Compound, Theory, Calculated VBM–CBM gap [eV]
chalcopyrite-type CuN2P, GW (G0W0 from PBE), 2.61